Ca$_2$SSe [R$\bar{3}$m], (0001) biaxial strain, ε$_∥$ = +1.5%, ε$_⊥$ = 0 / DFT-PBEsol / strain energy E$_s$ 4.029 meV per atom / avg. in-plane stress (+ = tension) 1.875 GPa
VWSi$_2$ [P4mm] / DFT-r2SCAN / in-plane ρλ product 11.65 10⁻¹⁶ Ω m² / c-axis resistivity–mean free path product 47.45 10⁻¹⁶ Ω m²
BaAg2GeSSe3 [P1] / GW (G0W0 from r²SCAN) / calculated bandgap energy 1.29 eV
GaLaSe$_2$ [Pmn2$_1$] / PET-OMat-S (machine-learned potential) / B$_0$ 54 GPa